Calculated properties

r2SCAN+rVV10 run on Sr2GeSe2S2 (space group Ama2) finished: shear modulus = 22.1 GPa, elastic modulus (E) = 55.9 GPa, negative ratio of transverse to axial strain = 0.26, calculated density = 4.18 g cm⁻³, bulk modulus = 38.8 GPa, universal anisotropy factor A_U = 0.11
r2SCAN+rVV10 run on C38H34Br2P2Pd (space group P-1) finished: principal component of the electric field gradient at the phosphorus site = -6.36 ×10²¹ V/m², phosphorus electric field gradient (EFG) asymmetry parameter = 0.14, principal component of the electric field gradient at the bromine site = 43.0 ×10²¹ V/m², bromine electric field gradient (EFG) asymmetry parameter = 0.25, absolute value of the nuclear quadrupole coupling constant of bromine = 321 MHz, position of the highest-frequency peak in the bromine NQR spectrum = 162 MHz
r2SCAN run on NpO6Rb5 (space group C2/m) finished: stiffness coefficient c11 = 70.6 GPa, stiffness coefficient c12 = 28.9 GPa, stiffness coefficient c13 = 21.9 GPa, stiffness coefficient c22 = 62.9 GPa, stiffness coefficient c23 = 9.5 GPa, stiffness coefficient c33 = 71.8 GPa
r2SCAN run on Ba2PdRhSr6 (space group Fm-3m) finished: principal component of the electric field gradient at the palladium site = 0.00 ×10²¹ V/m²
r2SCAN+U run on Ba9Ca3Fe8La4O30 (space group P1) finished: mean Bader charge on barium atoms = 1.56 e, mean Bader charge on calcium atoms = 1.59 e, mean Bader charge on lanthanum atoms = 2.11 e, mean Bader charge on iron atoms = 1.73 e, mean Bader charge on oxygen atoms = -1.37 e
HSE06 run on FrPbI2Br (space group P4/mmm) finished: calculated minimum vertical gap between the valence and conduction bands = 1.82 eV, calculated electronic band gap E_g with SOC included = 0.55 eV, calculated min. direct gap (incl. SOC) = 0.55 eV
r2SCAN run on Au3Pt (space group C2/m) finished: color coordinate L* = 81, CIE a* = 2, yellowness (b*) = 4, C*_ab = 4
r2SCAN run on BGaNb4 (space group P4/mcc) finished: reflectance at a wavelength of 450 nm = 55 %, reflectance at a wavelength of 550 nm = 58 %, reflectance at a wavelength of 633 nm = 60 %, reflectance at a wavelength of 650 nm = 60 %